compound; space group; system; functional; remark; result
tetragonal GaZnZr2Sc4C2; I4/mmm; -; r2SCAN; -; "ρ 4.825 g/cm3; average nearest-neighbour interatomic distance 2.417 Å; cell length a 6.291 Å; lattice constant c 9.068 Å; mean separation ⟨d⟩ between gallium and its 12 closest neighbors 3.166 Å; mean separation ⟨d⟩ between zinc and its 12 closest neighbors 3.166 Å"
triclinic Al5P2Sb2As; P1; -; r2SCAN; -; mean separation ⟨d⟩ between antimony and its 4 closest neighbors 2.642 Å
cubic FeMn2Si; F-43m; -; r2SCAN; not the ground state; "mean density of states in a window of roughly ±0.2 eV centred on EF 0.464 states/eV per atom; Fermi-surface average of vF 4.047 10⁵ m/s; electron spin polarization in an energy window around EF 32.77 %; maximum local spin moment 3.328 μ_B"
Sc2Zr2Cd; I4/mmm; -; TM; doubtful: it includes the strain energy of another functional's geometry; ΔEf -0.1 eV/atom
tetragonal Rb2SBr4; I4/mmm; -; HLE17; -; calculated smallest valence-to-conduction band gap at the same k-point 2.394 eV
L12 SnNi3; -; (001) biaxial strain, ε∥ = +3%, ε⊥ = 0; PET-MAD-S 1.6 (machine-learned potential); -; lowest ω_opt(Γ) (< 0 if imaginary) 128.3 cm^-1
Na3AuC4N4; R3c; -; PBEsol; -; "reciprocal of the direction-averaged inverse hole effective mass 4.481 m_0; Hill-averaged shear modulus GH 5.60 GPa; Young's modulus (Voigt–Reuss–Hill average) 15.45 GPa; second-order elastic constant C11 31.77 GPa; second-order elastic constant C12 19.08 GPa"
tetragonal TlNa2PO4; I-42m; -; PBEsol; doubtful; lowest ω_opt(Γ) (< 0 if imaginary) 26.23 cm^-1
orthorhombic Al2La2O2Se3S; Pmc2_1; -; HISS; -; calculated Eg 2.9 eV
Ti2MoNi; P4/mmm; -; SevenNet-0 (machine-learned potential); -; V/N 15 Å³ per atom
hexagonal MoCdN2; P6_3mc; -; PBEsol; -; bulk elastic modulus 202 GPa
orthorhombic PdNi3La2As4; C222; -; r2SCAN; -; "ρ 7.997 g/cm3; average nearest-neighbour interatomic distance 2.538 Å; cell length a 5.929 Å; lattice parameter b 10.15 Å; lattice constant c 5.935 Å; mean separation ⟨d⟩ between nickel and its 4 closest neighbors 2.387 Å"